Formula  Symmetry  Case  Functional  Remark  Result
Ta2AgF12  P-1, No. 2  -  HSE06+D3(BJ)  -  formation energy -2.81 eV per atom
SnSi5  I-4m2, No. 119  fixed GeSi5 cell  GW (G₀W₀@HSE06)  -  theoretical VBM–CBM gap 0.75 eV
ordered Ge0.25Sn0.75  I-42d, No. 122  -  GFN1-xTB (tight binding)  without LO-TO splitting  maximum zone-center phonon frequency (no LO-TO splitting) 234 cm-1
HfSi4C5  Cm  on the lattice of GeSi4C5  DFT (PBEsol)  -  average nearest-neighbor distance ⟨dNN⟩ 1.782 angstrom; mean distance d_avg of the 4 nearest atoms from the Hf site 2.309 angstrom
Zr3VN2  Amm2, No. 38  -  WC  -  density of states N(E) averaged over approximately EF ± 0.2 eV 0.570 states/eV per atom
L12 VRh3  -  uniaxially strained by -2.4% along [001]  HISS  -  theoretical VBM–CBM gap 0.00 eV
W2N  P6_3/mmc, No. 194  +1.6% biaxial strain parallel to (0001)  PET-OMAD-S (machine-learned potential)  -  lowest zone-centre optic mode frequency (negative when imaginary) 92.78 cm-1
Cs2KMoBrF5  I4mm, No. 107  -3% biaxial strain parallel to (001)  PBEsol+DMFT  -  maximum PM-phase persistent d-shell moment 2.864 Bohr magnetons; largest unscreened (instantaneous) d-shell local moment 2.972 Bohr magnetons